Calculated properties

cyclo[CH2CH2CH2CHCH2CH2CHCH](ads) on Ir(111) / rev-vdW-DF2 (remark: this method missed its lab check) / formation energy (reference species: CH4(g), H2(g)): 5.66 eV
interstitial H in amorphous In-Ga-Zn oxide (In:Ga:Zn = 1:1:2), mean over 3 sites with 1 In + 1 Ga + 1 Zn around the hydroxyl's O, Fermi level at the conduction band minimum, against ½H2 / HSE (remark: a learned potential made the glass; not checked against measurements) / defect formation energy E^f[X^q] for q = +1: -0.63 eV
N_O in amorphous In-Ga-Zn-O (In:Ga:Zn = 1:3:2), former O site (originally 3 × Ga at 1.86/1.87/2.19 Å, 1 × In at 2.30 Å), E_F at CB edge, vs. 1/2 N2 and 1/2 O2 / r²SCAN (remark: a learned potential made the glass; not checked against measurements, and a related check on crystals missed; one site in one model) / defect formation energy E^f[X^q] for q = -1: 3.88 eV
CH3NH adsorbed on CoAl(110) exposing both Al and Co atoms / r²SCAN+rVV10//rev-vdW-DF2 (remark: the same calculation in rev-vdW-DF2 missed its lab check; the slab's lower magnetic state isn't used) / formation energy (gas-phase references: CH4, NH3, H2): 0.29 eV
Mo/N-terminated β-Mo2N(001) with adsorbed Mo(NH2)I4 / rev-vdW-DF2 (remark: this method missed its lab check; some starts fell apart, so it may be short-lived) / formation energy w.r.t. Mo(s) + HI(g) + NH3(g) + H2(g): -8.15 eV
N on O's site in amorphous In-Zn oxide (In:Zn = 2:1), at an O site originally bonded to In at 2.04 Å, In at 2.05 Å, In at 2.11 Å, Fermi level at the conduction band minimum, against ½N2 and ½O2 / r²SCAN (remark: a learned potential made the glass; not checked against measurements, and a related check on crystals missed; one site in one model) / defect formation energy E^f[X^q] for q = -1: 4.59 eV
OH on a NiSi(010) surface terminated by both Ni and Si atoms (indexed with b < a < c) / rev-vdW-DF2 (remark: this method missed its lab check) / formation energy (reference species: H2O(g), H2(g)): -1.19 eV
N_O in amorphous In-Ga-Zn-O (In:Ga:Zn = 5:1:6), n-type limit (E_F at the CBM), ½N2 and ½O2 reservoirs, O site with pre-defect bonds to Zn of 1.91, 1.93, 1.94 and 1.98 Å / HISS (remark: a learned potential made the glass; not checked against measurements, and a related check on crystals missed; a single hole may be bound too weakly; one site in one model) / defect formation energy E^f[X^q] for q = 0: 5.24 eV